DFT-r2SCAN run on triclinic Hf2ON2 (P1) finished: conduction-band density-of-states effective mass = 0.66 m₀, N_c at 300 K = 1.3e+19 per cm³, ΔE to next CB = 0.64 eV, hole effective mass = 2.6 m₀, m*_DOS,h = 4.5 m₀, valence-band effective DOS at 300 K = 2.4e+20 per cm³
DFT-r2SCAN run on monoclinic Ca2(CN2)Cl2 (C2/m) finished: conduction-band density-of-states effective mass = 4.1 m₀, N_c at 300 K = 2.1e+20 per cm³, ΔE to next CB = 0.39 eV, hole effective mass = 2.2 m₀, m*_DOS,h = 4.4 m₀, valence-band effective DOS at 300 K = 2.3e+20 per cm³
r2SCAN+rVV10 run on rhombohedral CsAg2InCl6 (R3) finished: conduction-band density-of-states effective mass = 0.42 m₀, N_c at 300 K = 6.8e+18 per cm³, ΔE to next CB = 1.63 eV, hole effective mass = 2.7 m₀, m*_DOS,h = 8.6 m₀, valence-band effective DOS at 300 K = 6.3e+20 per cm³
DFT-r2SCAN run on orthorhombic RbAg2F3 (Pmmn) finished: conduction-band density-of-states effective mass = 0.51 m₀, N_c at 300 K = 9e+18 per cm³, ΔE to next CB = 0.90 eV, hole effective mass = 2.2 m₀, m*_DOS,h = 6.5 m₀, valence-band effective DOS at 300 K = 4.1e+20 per cm³
DFT-r2SCAN run on monoclinic K2IrCl4F2 (C2/m) finished: conduction-band density-of-states effective mass = 5.5 m₀, N_c at 300 K = 3.3e+20 per cm³, energy distance to the next-lowest conduction band with the same spin orientation = 2.03 eV, separation between the spin-up and spin-down conduction band minima = 1.81 eV, hole effective mass = 3.9 m₀, m*_DOS,h = 2.3 m₀
DFT-r2SCAN run on orthorhombic BaCaGa4O8 (Imm2) finished: conduction-band density-of-states effective mass = 0.37 m₀, N_c at 300 K = 5.7e+18 per cm³, ΔE to next CB = 3.00 eV, hole effective mass = 3.0 m₀, m*_DOS,h = 5.2 m₀, valence-band effective DOS at 300 K = 3e+20 per cm³
r2SCAN+rVV10 run on tetragonal Cs4InCl5 (I4) finished: conduction-band density-of-states effective mass = 3.8 m₀, N_c at 300 K = 1.9e+20 per cm³, ΔE to next CB = 0.28 eV, hole effective mass = 2.0 m₀, m*_DOS,h = 5.6 m₀, valence-band effective DOS at 300 K = 3.3e+20 per cm³
r2SCAN+rVV10 run on SrAs (P-6m2) finished: conduction-band density-of-states effective mass = 0.32 m₀, N_c at 300 K = 4.6e+18 per cm³, ΔE to next CB = 2.26 eV, hole effective mass = 0.67 m₀, m*_DOS,h = 1.1 m₀, valence-band effective DOS at 300 K = 2.7e+19 per cm³
r2SCAN+U run on BiMn2InO6 (R3) finished: conduction-band density-of-states effective mass = 1.8 m₀, N_c at 300 K = 6e+19 per cm³, energy distance to the next-lowest conduction band with the same spin orientation = 1.04 eV, separation between the spin-up and spin-down conduction band minima = 1.33 eV, hole effective mass = 0.79 m₀, m*_DOS,h = 1.8 m₀
r2SCAN+rVV10 run on monoclinic SrSn2S3 (P21/c) finished: conduction-band density-of-states effective mass = 0.82 m₀, N_c at 300 K = 1.9e+19 per cm³, ΔE to next CB = 0.00 eV, hole effective mass = 0.31 m₀, m*_DOS,h = 0.29 m₀, valence-band effective DOS at 300 K = 4e+18 per cm³
r2SCAN+rVV10 run on tetragonal In2AsP (I-42d) finished: conduction-band density-of-states effective mass = 0.046 m₀, N_c at 300 K = 2.4e+17 per cm³, ΔE to next CB = 1.17 eV, hole effective mass = 0.46 m₀, m*_DOS,h = 1.1 m₀, valence-band effective DOS at 300 K = 3e+19 per cm³
r2SCAN+rVV10 run on tetragonal FrNa2SbS4 (I-42m) finished: conduction-band density-of-states effective mass = 1.2 m₀, N_c at 300 K = 3.1e+19 per cm³, ΔE to next CB = 1.81 eV, hole effective mass = 2.1 m₀, m*_DOS,h = 4.8 m₀, valence-band effective DOS at 300 K = 2.6e+20 per cm³
DFT-r2SCAN run on monoclinic BaSc2F8 (C2) finished: conduction-band density-of-states effective mass = 15 m₀, N_c at 300 K = 1.5e+21 per cm³, ΔE to next CB = 0.03 eV, hole effective mass = 12 m₀, m*_DOS,h = 12 m₀, valence-band effective DOS at 300 K = 1e+21 per cm³
r2SCAN+rVV10 run on tetragonal Cs2Hg2CrBr4 (I4/mmm) finished: conduction-band density-of-states effective mass = 6.0 m₀, N_c at 300 K = 3.7e+20 per cm³, energy distance to the next-lowest conduction band with the same spin orientation = 0.00 eV, hole effective mass = 2.2 m₀, m*_DOS,h = 1.7 m₀, valence-band effective DOS at 300 K = 5.7e+19 per cm³
DFT-r2SCAN run on monoclinic Ba2Mg3H10 (C2/m) finished: conduction-band density-of-states effective mass = 0.88 m₀, N_c at 300 K = 2.1e+19 per cm³, ΔE to next CB = 0.57 eV, hole effective mass = 2.0 m₀, m*_DOS,h = 3.9 m₀, valence-band effective DOS at 300 K = 1.9e+20 per cm³
DFT-r2SCAN run on tetragonal Ag2CdO4 (I41/amd) finished: conduction-band density-of-states effective mass = 4.0 m₀, N_c at 300 K = 2e+20 per cm³, ΔE to next CB = 0.00 eV, hole effective mass = 2.7 m₀, m*_DOS,h = 6.5 m₀, valence-band effective DOS at 300 K = 4.2e+20 per cm³
DFT-r2SCAN run on orthorhombic RbTb2CuS4 (Cmcm) finished: conduction-band density-of-states effective mass = 0.87 m₀, N_c at 300 K = 2e+19 per cm³, ΔE to next CB = 0.00 eV, hole effective mass = 1.1 m₀, m*_DOS,h = 1.4 m₀, valence-band effective DOS at 300 K = 4.1e+19 per cm³
DFT-r2SCAN run on triclinic LaCuW2O8 (P-1) finished: conduction-band density-of-states effective mass = 6.1 m₀, N_c at 300 K = 3.8e+20 per cm³, ΔE to next CB = 0.24 eV, hole effective mass = 4.7 m₀, m*_DOS,h = 7.1 m₀, valence-band effective DOS at 300 K = 4.7e+20 per cm³
DFT-r2SCAN run on monoclinic Ba2Cd(BO3)2 (C2/m) finished: conduction-band density-of-states effective mass = 0.48 m₀, N_c at 300 K = 8.3e+18 per cm³, ΔE to next CB = 1.02 eV, hole effective mass = 1.8 m₀, m*_DOS,h = 2.6 m₀, valence-band effective DOS at 300 K = 1e+20 per cm³
r2SCAN+rVV10 run on monoclinic CsUTe2Cl (P21/m) finished: conduction-band density-of-states effective mass = 9.0 m₀, N_c at 300 K = 6.7e+20 per cm³, energy distance to the next-lowest conduction band with the same spin orientation = 0.00 eV, hole effective mass = 9.1 m₀, m*_DOS,h = 9.4 m₀, valence-band effective DOS at 300 K = 7.2e+20 per cm³
r2SCAN+rVV10 run on C18H16N2PtS2 (Cc) finished: conduction-band density-of-states effective mass = 13 m₀, N_c at 300 K = 1.1e+21 per cm³, ΔE to next CB = 0.00 eV, hole effective mass = 26 m₀, m*_DOS,h = 16 m₀, valence-band effective DOS at 300 K = 1.6e+21 per cm³
r2SCAN+rVV10 run on monoclinic C7H15ClN2O (P21) finished: conduction-band density-of-states effective mass = 4.4 m₀, N_c at 300 K = 2.3e+20 per cm³, ΔE to next CB = 0.00 eV, hole effective mass = 6.4 m₀, m*_DOS,h = 7.3 m₀, valence-band effective DOS at 300 K = 4.9e+20 per cm³
r2SCAN+rVV10 run on orthorhombic SnICl (Pnma) finished: conduction-band density-of-states effective mass = 1.4 m₀, N_c at 300 K = 4.3e+19 per cm³, ΔE to next CB = 0.00 eV, hole effective mass = 1.2 m₀, m*_DOS,h = 3.8 m₀, valence-band effective DOS at 300 K = 1.9e+20 per cm³
DFT-r2SCAN run on monoclinic Rb3TaF7 (Cm) finished: conduction-band density-of-states effective mass = 21 m₀, N_c at 300 K = 2.4e+21 per cm³, energy distance to the next-lowest conduction band with the same spin orientation = 0.19 eV, separation between the spin-up and spin-down conduction band minima = 0.21 eV, hole effective mass = 33 m₀, m*_DOS,h = 14 m₀